Calculated properties

Within hybrid DFT (HSE06), polar orthorhombic (Pca21) ZrO2 with Mg on 6.25% of the cation sites and W on 6.25% of the cation sites (σ = 0, single SQS configuration, Zr28Mg2W2O64) (remark: not checked against measurements) is found to have a lattice parameter a of 5.267 Å, a lattice parameter b of 5.033 Å and a lattice constant c of 5.070 Å. Cl on O's site next to F on O's site in alpha-Al2O3 in R-3c (charge +1, spin 1/2, about C1 symmetry, nucleus: Al with 4 O at 1.77 to 2.01 Å and 1 Cl at 2.18 Å, 2.56 Å from the atom with the most spin) was studied in r2SCAN on HSE06 geometries (remark: this charge is never the stable one; the isotropic part lacks core polarization), where its isotropic hyperfine parameter a for ²⁷Al equals 500 MHz and its axial part b of the aluminum-27 hyperfine interaction (A∥ = A_iso + 2b) equals 25.2 MHz. gaseous ZrCl3(OCH2CF3) (name: trichloro(2,2,2-trifluoroethoxo)zirconium) was studied in binary-encounter-Bethe (BEB) theory on G0W0 levels//ωB97X-D3(BJ) (remark: not checked against measurements), where its ⟨σ_ion v⟩ for Maxwellian electrons at kT_e = 2 eV equals 2.6e-16 m³/s, its ⟨σ_ion v⟩ for Maxwellian electrons at kT_e = 3 eV equals 2.9e-15 m³/s, its ⟨σ_ion v⟩ for Maxwellian electrons at kT_e = 5 eV equals 2.3e-14 m³/s and its ⟨σ_ion v⟩ for Maxwellian electrons at kT_e = 10 eV equals 1.4e-13 m³/s. Within RPBE//rev-vdW-DF2, the reaction CHOH* → HCO* + H* on Al-terminated NiAl(100) is found to have a forward barrier Ea,fwd, referenced to the adsorbed reactant of 0.48 eV. C-site N complexed with a vacant C site in 4H-SiC in P63mc (hk configuration on the C sublattice, M = 0 μB (q = +3) and 1 μB (q = +2), metastable geometry in the +2 charge state) was studied in hybrid DFT (HSE06) (remark: the pair isn't bound at some charges; such values missed their lab check), where its Franck–Condon relaxation energy in charge state +3 after a vertical transition from charge state +2 equals 0.63 eV, its Huang–Rhys factor S for relaxation in charge state +3 from the geometry of charge state +2 equals 15, its effective phonon energy ħΩ in charge state +3, along the +3/+2 configuration coordinate equals 39 meV, its Franck–Condon relaxation energy in charge state +2 after a vertical transition from charge state +3 equals 0.57 eV, its Huang–Rhys factor S for relaxation in charge state +2 from the geometry of charge state +3 equals 13 and its effective phonon energy ħΩ in charge state +2, along the +3/+2 configuration coordinate equals 39 meV. Within DFT (r2SCAN), a Ga atom (bonded to 5 O; 3.37 Å from the defect) at an O vacancy holding one H (charge +1; as H on metal; the missing O was bonded to 2 In and 2 Ga; nearest metals Ga at 1.6 Å, In at 2.2 Å, In at 2.3 Å, Ga at 2.6 Å and Ga at 3.6 Å) in indium gallium oxide (amorphous, 1 In per 1 Ga) (remark: not checked against measurements; a learned potential made the glass; without the cell's charged background, about 0.2 eV higher per unit of positive charge; with the core hole its sign may differ) is found to have an initial-state Ga 1s core-level shift (CLS) from the mean Ga binding energy in the defect-free film of -0.43 eV and a Ga 1s BE shift (initial state only, same atom, defective minus pristine) of -0.02 eV. thermal ALD of Ni on Ni(111) from Ni(tmeda)Cl2, then O2, then NH3 (doses: 10 Pa for 2 s then 100 Pa for 10 s then 100 Pa for 10 s, with 5 s purges, tmeda: tetramethylethylenediamine) was studied in a mean-field microkinetic model on optB88-vdW//rev-vdW-DF2 (worse than guessing on published processes) (remark: this model missed its lab check; the model has no sink for the precursor's carbon, so any that stays limits growth; saturation is unsure, as dense layers rebuild the surface), where its minimum ALD-window substrate temperature (50–400 °C scanned) equals 300 °C. the first transition state in the aqueous cleavage of the Ti-O bond of Ti(OH)3-OTi(OH)3 (a cluster model of TiO2) by HBr (3 further explicit waters, etchant at 1 mol/L, its parts already together, a path on which the metal first binds the new group; at this point: Ti-Br forms) was studied in ωB97M-V/SMD//B3LYP-D4, where its bond order (Wiberg) of the Ti–O linkage to the departing fragment equals 0.70, its IAO partial charge of the central Ti equals 1.52 e, its leaving O atom charge (IAO) equals -0.78 e and its Wiberg index for the partially formed Ti-Br bond equals 0.15. The etch reaction CaF2(s) + 2 PMe3(g) → CaF2(PMe3)2(g) of bulk CaF2 in Fm-3m was studied in r2SCAN+rVV10, where its energy of the overall reaction per atom removed equals 2.95 eV. gaseous TeMe(NHtBu) (name: (tert-butylamido)(methyl)tellurium) was studied in binary-encounter-Bethe (BEB) theory on Hartree-Fock orbitals with an ωB97M-V threshold (remark: not checked against measurements), where its ⟨σ_ion v⟩ for Maxwellian electrons at kT_e = 2 eV equals 1.1e-15 m³/s, its ⟨σ_ion v⟩ for Maxwellian electrons at kT_e = 3 eV equals 6.5e-15 m³/s, its ⟨σ_ion v⟩ for Maxwellian electrons at kT_e = 5 eV equals 3.4e-14 m³/s and its ⟨σ_ion v⟩ for Maxwellian electrons at kT_e = 10 eV equals 1.6e-13 m³/s. An O atom (bonded to 3 Ga; 2.94 Å from the defect) at interstitial H (charge -1; as a hydroxyl; nearest metals Ga at 2.4 Å, Ga at 2.5 Å, Ga at 2.5 Å, Ga at 2.7 Å and Ga at 2.8 Å) in indium gallium oxide (amorphous, 1 In per 5 Ga) was studied in DFT (r2SCAN) (remark: not checked against measurements; a learned potential made the glass; metals trap two of the electrons, and in HSE06 such forms are almost never as stable as charge +1; without the cell's charged background, about 0.2 eV higher per unit of positive charge; with the core hole its sign may differ), where its initial-state O 1s core-level shift (CLS) from the mean O binding energy in the defect-free film equals -0.37 eV and its O 1s BE shift (initial state only, same atom, defective minus pristine) equals 0.61 eV. The reaction Si-O + HBr → Si-Br + H-O of one molecule with one Si-O bond in amorphous Si40O70 (SiOₓ, x = 1.75) (for a single 1.65 Å bond selected for its low transition-state energy, attacked Si coordinated by 3 O and 1 Si, leaving O by 2 Si, Si–O–Si angle 135°) was studied in r2SCAN+rVV10 (remark: barely checked against measurements; the glass is a bond-switching model; probably about 0.2 eV too low, to judge by coupled cluster on molecules), where its transition-state energy relative to the gas-phase molecule and pristine glass equals 0.30 eV and its activation energy relative to the molecule's lowest-energy state next to the bond equals 0.48 eV. Within r2SCAN+rVV10, restructured clean m-ZrO2(001) after substituting 2 Cl for each of 5.6 O atoms per nm² (1.07 nm² supercell) (remark: a rebuilt layer, which a real surface needn't reach; from a provisional projection) is found to have an average Zr-O back-bond ICOHP before surface modification (bonds that stay intact, surface Zr that receives 2 added Cl) of -4.15 eV and an avg. ICOHP (Zr–O back bonds, intact), after modification, surface Zr bound to 2 added Cl of -4.41 eV. Within DFT (PBEsol), non-polar orthorhombic (Pbcn) Hf0.5Zr0.5O2 with Ba on 6.25% of the cation sites and W on 6.25% of the cation sites (stress-free, one quasi-random Hf14Zr14Ba2W2O64 cell) (remark: not checked against measurements) is found to have a relative energy (polar Pca2_1 phase = 0) of 20.6 meV per formula unit. Within transition-state theory with Eckart tunneling on ωB97M-V//ωB97X-D3(BJ), the gas-phase protolysis Ta(OH)Cl4 + H2O → Ta(OH)2Cl3 + HCl (remark: this method missed its lab check on rates) is found to have a log10 of the high-pressure-limit rate constant (cm³ molecule⁻¹ s⁻¹) at 100 °C of -14.1, a log10 of the high-pressure-limit rate constant (cm³ molecule⁻¹ s⁻¹) at 200 °C of -14.0, a log10 of the high-pressure-limit rate constant (cm³ molecule⁻¹ s⁻¹) at 300 °C of -13.9 and a log10 of the high-pressure-limit rate constant (cm³ molecule⁻¹ s⁻¹) at 400 °C of -13.7. Within rev-vdW-DF2, adsorbed Rh(C2H4)2(acac) on rhodium (111) carrying 10.2 H adatoms/nm² (1.57 nm² cell, acac: acetylacetonate) (remark: this method missed its lab check on clean surfaces; it may split as it lands) is found to have a ΔE_ads relative to the clean surface (positive = weaker adsorption) of 0.35 eV. HfNI3(ads) → HfI3(ads) + N(ads) on HfN(100) (Hf/N termination) was studied in r2SCAN+rVV10//rev-vdW-DF2 (remark: the same calculation in rev-vdW-DF2 missed its lab check; further bonds break past the saddle), where its forward barrier Ea,fwd, referenced to the adsorbed reactant equals 3.28 eV. Within r2SCAN with a full core hole, an O atom (neighbours Ga at 1.92 Å (which has 4 O), Ga at 2.00 Å (4 O), Ga at 2.01 Å (5 O), Ga at 2.34 Å (5 O); 2.07 Å from the defect) at an O vacancy (charge +2; the missing O was bonded to 3 Ga; nearest metals Ga at 1.7 Å, Ga at 2.1 Å, Ga at 2.8 Å, Ga at 3.1 Å and Ga at 3.6 Å) in Ga2O3 in the amorphous phase (remark: such values missed their lab check; a learned potential made the glass; includes a lasting rearrangement of the glass) is found to have an O K-edge absorption onset shift relative to the same atom without the defect of -0.41 eV and an O K-edge absorption centroid shift relative to the same atom without the defect of -0.51 eV. Within HSE06 on r2SCAN geometries, a Ga atom (bonded to 5 O at 1.85 to 2.05 Å) in amorphous Ga-Zn oxide (Ga:Zn = 1:1) (defect-free, quenched sample 8) (remark: such values missed their lab check; a learned potential made the glass) is found to have a ⁷¹Ga quadrupolar coupling constant C_Q of 9.8 MHz. Within rev-vdW-DF2 on r2SCAN+rVV10 geometries, the reaction Ti-O + HCl → Ti-Cl + H-O of one molecule with one Ti-O bond in TiO2 glass (at one Ti–O–Ti bridge of 143° chosen for a low-energy transition state and product, scissile bond 2.08 Å, 5 O around the attacked Ti, 2 Ti around the leaving O) (remark: the same calculation in r2SCAN+rVV10 missed its lab check on reaction energies; a learned potential made the glass; other bonds change too; the search is unsure in glasses with a metal; the molecule falls apart with no barrier; the attacked bond doesn't fully break) is found to have a net reaction energy E_rxn (reference: molecule in vacuum and empty glass matrix, negative values favorable) of -0.36 eV. the reactant complex of the gas-phase abstraction Mo((CH3)3CN)2Cl2 + CH3 → Mo((CH3)3CN)2Cl + CH3Cl (spin multiplicity 2) was studied in ωB97X-D3(BJ), where its entropy relative to the separated reactants at 298 K and 1 bar equals -124.1 J/(mol K), its bond length d_Mo–C of the additional bond between the two reacting species equals 2.93 Å, its MBO(Mo–C) for the additional bond between reactants 1 and 2 equals 0.27, its Hirshfeld charge of the first reactant fragment equals -0.05 e and its fragment spin population of reactant 1 equals 0.15. Within PBEsol on rescaled r2SCAN geometries, argon trapped by the aluminum vacancy in Al1 N2 Ti1 in I41/amd (Ar next to 6 N and 3 Ti and 5 Al, one Ti atom moved from its own site to a site of Al, including the vacancy's formation, Ar taken from Ar gas, removed Al referred to the pure element) (remark: not checked against measurements) is found to have a solution energy without ZPE correction of 9.79 eV and a solution energy E_sol with r²SCAN ZPE of 9.85 eV. Within transition-state theory on r2SCAN+rVV10, Fe_1 on Ir(100) (remark: this method missed its lab check on barriers) is found to have a Γ_hop per path in the easiest direction at 25 °C of 2e-06 s⁻¹, a Γ_hop per path in the easiest direction at 100 °C of 0.0098 s⁻¹, a Γ_hop per path in the easiest direction at 250 °C of 160 s⁻¹ and a Γ_hop per path in the easiest direction at 400 °C of 33000 s⁻¹. A surface Ru atom (bonded to 9 Ru, and to 2 C of the adsorbate; 0.2 Å above the adsorbate-free surface's top heavy atom; one of 2 alike) beside intact adsorbed dicobalt hexacarbonyl tert-butylacetylene on adsorbate-free Ru(0001) (0.63 nm⁻² coverage) was studied in RPBE ΔSCF on r2SCAN+rVV10 geometries (remark: its lab check passed, but had no case like this; partly dissociated, with a bond stretched by over 18%), where its Ru 3d5/2 core-level binding energy relative to EF (calibrated against one experimental peak) equals 279.74 eV and its Ru 3d5/2 core-level shift with respect to the substrate line equals -0.26 eV. Within HSE06 on r2SCAN geometries, an O atom (bonded to 2 In and 2 Zn at 1.96 to 2.20 Å) in indium zinc oxide (amorphous, 2 In per 1 Zn) (non-defective cell, melt-quench realization 5) (remark: such values missed their lab check; a learned potential made the glass; the sign means little, as η is near 1) is found to have a ¹⁷O quadrupole coupling C_Q (eQV_zz/h) of 2.03 MHz. amorphous Ta39Al14N47 with one added Pt atom (initial guess: largest voids, structure relaxed, mean across sites) was studied in DFT (r2SCAN) (remark: this method missed its lab check; a learned potential made the glass; an estimate, as the glass settled further at some sites; other atoms move most in some hops; single hops understate the barrier to diffusion), where its transition-state solution energy for the easiest hop, relative to bulk platinum equals 2.11 eV. Within LAK on r2SCAN geometries, a Ga atom (bonded to 4 O; 3.68 Å from the defect) at interstitial H (charge +1; as a hydroxyl; nearest metals Ga at 2.4 Å, In at 2.6 Å, Ga at 2.7 Å, Zn at 2.9 Å and Ga at 3.2 Å) in amorphous In-Ga-Zn oxide (In:Ga:Zn = 1:3:2) (remark: such values missed their lab check; a learned potential made the glass) is found to have a ⁷¹Ga quadrupolar coupling constant C_Q of 22.5 MHz. Vacancy-mediated Ge diffusion in Al1 Ir1 in Pm-3m (substituting for Al, as a complex with a vacant Al site) was studied in DFT (r2SCAN), where its q_Bader(Ge) at the transition state equals 0.69 e, its magnetic moment of Ge at the transition state equals 0 Bohr magnetons, its relaxation volume ΔV_rel at the transition state equals 2.1 Å^3, its d_min(Ge-Ir) at the TS equals 2.54 Å and its d_min(Ge-Al) at the TS equals 3.00 Å. Within DFT (r2SCAN), fluorine substituting for oxygen in amorphous indium gallium zinc oxide (In:Ga:Zn = 1:1:4) (site-averaged) (remark: a learned potential made the glass; not checked against measurements; a lower hop is often missed; one hop doesn't show how mobile it is) is found to have a lowest single-hop migration barrier of F, charge +1 of 1.43 eV. A freestanding nanowire (growth direction [001], diameter 1.56 nm) of Si2 Zr1 in Cmcm (modeled as a periodic Zr14Si28 cell of 42 atoms) was studied in DFT (r2SCAN), where its bond deficit of the ideal cut normalised to the bulk bond count (r_cut = 3.27 Å) equals 15 % and its fraction of atoms with CN < CN_bulk in the ideal bulk-truncated structure equals 55 %. Within HISS, W on Ge's site in rutile GeO2 in P42/mnm (net spin 1 μB at charge +1 and 2 μB at charge 0) (remark: such barriers missed their lab check, and real ones can be far lower) is found to have a classical electron-capture energy barrier from the crossing of the configuration-coordinate curves, initial charge +1 of 0.02 eV, a Marcus activation energy for electron capture by the defect in charge state +1 of 0.02 eV, a classical barrier for hole capture at charge state 0 (configuration-coordinate diagram) of 2.30 eV and a ΔEb for h⁺ capture (Marcus), initial charge state 0 of 2.27 eV. Within PBEsol on r2SCAN geometries, Au impurity in Al1 Os1 in Pm-3m (chemical potentials bounded by the elemental phases or spontaneous vacancy formation, competing compounds not considered) (remark: the same calculation in r2SCAN missed its lab check; this route is in doubt) is found to have an equilibrium Ea for Os-vacancy-assisted diffusion from the ground-state site, Os-rich of 4.38 eV, a Q (V_Al mechanism, equilibrium, Os-rich, from the most stable site) of 8.44 eV, a Q (V_Os mechanism, equilibrium, Al-rich, from the most stable site) of 3.67 eV and an equilibrium Ea for Al-vacancy-assisted diffusion from the ground-state site, Al-rich of 10.56 eV.